We ran PBEsol + Landauer transport on the Σ83 (735)[11-2] symmetric tilt grain boundary in fluorite NiSi2 (remark: the same calculation in r2SCAN missed its lab check on pure metals' clean boundaries) and found that its resistance-area product is 2.28 fΩ m², its mean electron reflection probability is 57.7 % and its area-normalised Landauer conductance, G/A is 0.2535 ×10¹⁵ S/m².

When 7 atomic planes of hcp Ti(0001) sandwiched between two fcc Cu(111) electrodes (lowest layer named first, shared in-plane supercell holding 4:3:4 surface cells, peak strain 0.4%, angle between close-packed rows across the lower interface 30°, across the upper 30°, metal on the two sides in twinned orientations) is calculated with LAK + Landauer transport (remark: the same calculation in r2SCAN missed its lab check on sharp joins of pure metals; an idealized interface), the resistance-area product is 7.18 fΩ m², the mean electron reflection probability is 88.9 % and the area-normalised Landauer conductance, G/A is 0.1238 ×10¹⁵ S/m².

We ran LAK + Landauer transport on the Σ51 (551)[1-10] symmetric tilt grain boundary in fcc Ag (remark: the same calculation in r2SCAN missed its lab check) and found that its resistance-area product is 0.125 fΩ m², its mean electron reflection probability is 10.1 % and its area-normalised Landauer conductance, G/A is 0.8112 ×10¹⁵ S/m².

We ran PBEsol + Landauer transport on the N-terminated rock-salt TaN(111) / L12 Al3Sc(111) junction (bottom layer named first, 13:4 surface-cell coincidence, residual strain ≤ 1.6%, close-packed rows at 14° to those of the preceding crystal) (remark: the same calculation in r2SCAN missed its lab check on sharp joins of pure metals; an idealized interface; a lower structure may exist) and found that its resistance-area product is 3.54 fΩ m², its average reflection probability for electrons incident from the lower TaN is 87.4 %, its R̄ for electrons incident from the upper Al₃Sc is 61.2 % and its area-normalised Landauer conductance, G/A is 0.2096 ×10¹⁵ S/m².

When the Σ21 (541)[-111] symmetric tilt grain boundary in CsCl-type RhAl is calculated with LAK + Landauer transport (remark: the same calculation in r2SCAN missed its lab check on pure metals' clean boundaries), the resistance-area product is 3.99 fΩ m², the mean electron reflection probability is 61.8 % and the area-normalised Landauer conductance, G/A is 0.1547 ×10¹⁵ S/m².

When the (42-61) twin boundary in hcp Ru is calculated with r²SCAN + Landauer transport (remark: this method missed its lab check), the resistance-area product is 0.687 fΩ m², the mean electron reflection probability is 50.4 % and the area-normalised Landauer conductance, G/A is 0.7336 ×10¹⁵ S/m².

When the Σ3 (44-5)/(-2-27)[1-10] asymmetric tilt GB in RuAl with the CsCl structure is calculated with LAK + Landauer transport (remark: the same calculation in r2SCAN missed its lab check on pure metals' clean boundaries), the resistance-area product is 1.66 fΩ m², the average reflection probability R for electrons incident from the (44-5) grain is 70.0 %, the average reflection probability R for electrons incident from the (-2-27) grain is 68.4 % and the area-normalised Landauer conductance, G/A is 0.4169 ×10¹⁵ S/m².

When the Ir/O/Ir sandwich with fcc (001) leads and an O coverage of 3.4 atoms/nm² (bottom-to-top order, close-packed directions parallel) is calculated with LAK + Landauer transport (remark: the same calculation in r2SCAN missed its lab check on sharp joins of pure metals; an idealized interface), the resistance-area product is 0.213 fΩ m², the mean electron reflection probability is 29.7 % and the area-normalised Landauer conductance, G/A is 1.394 ×10¹⁵ S/m².